Computed values

Q: What does HSE06 on r2SCAN geometries give for an H atom (of a hydroxyl; nearest O at 0.981 and 1.74 Å; its O has Zn at 1.97 Å (which has 4 O), In at 2.19 Å (5 O), In at 2.43 Å (4 O)) at interstitial H (charge -1; as a hydroxyl; nearest metals Zn at 2.4 Å, In at 2.5 Å, In at 2.5 Å, In at 2.6 Å and Ga at 2.9 Å) in amorphous InGaZnO4 of low density (5.53 g/cm³) (remark: such values missed their lab check, which had only other elements; a learned potential made the glass; it may ionize in a larger cell; metals trap two of the electrons, and in HSE06 such forms are almost never as stable as charge +1)?
A: The NQCC C_Q for ²H is 0.242 MHz and the electric field gradient asymmetry parameter is 0.09.